[HSE06] extra O atom at an interstitial site near the amorphous HfO₂/amorphous In₃GaZn₂O₈ interface, 4.3 Å from interface 2 inside amorphous In₃GaZn₂O₈, coordinated by 1 In + 2 O in the +2 charge state and by 3 In + 1 Zn in the -2 state (remark: one site in one model; a metastable level; the glass itself may hold the carrier; includes a wider rearrangement of the stack; not converged with the cell's size; this method missed its lab check): defect level (0/-1) above EV of a-In₃GaZn₂O₈ = 1.82 eV, CTL (0/-1) depth below the a-In₃GaZn₂O₈ CBM = 0.45 eV, defect level (0/-1) above EV of a-HfO₂ = 1.95 eV, CTL (0/-1) depth below the a-HfO₂ CBM = 3.60 eV, defect level (-1/-2) above EV of a-In₃GaZn₂O₈ = 0.87 eV, CTL (-1/-2) depth below the a-In₃GaZn₂O₈ CBM = 1.39 eV